DFT results

1. pristine platinum (111) substrate, surface Pt atom (bonded to 9 Pt, and to Ru of the adsorbate; level with the adsorbate-free surface's top heavy atom; one of 2 alike) beside the adsorbed product of the step RuCp2 → Ru(C5H5)* + C5H5*, coverage 0.94 per nm²: r2SCAN ΔSCF on r2SCAN+rVV10 geometries (remark: its lab check passed, but had no case like this; the program warned about the relaxation's electronic state; the product may have lower forms) EB(Pt 4f7/2) (EF = 0, calibrated to one experimental line) 71.35 eV, EB(Pt 4f7/2) − EB(substrate Pt 4f7/2) 0.29 eV, initial-state Pt 4f7/2 chemical shift referenced to the substrate signal 0.15 eV, final-state term of ΔEB(Pt 4f7/2) relative to the substrate peak 0.14 eV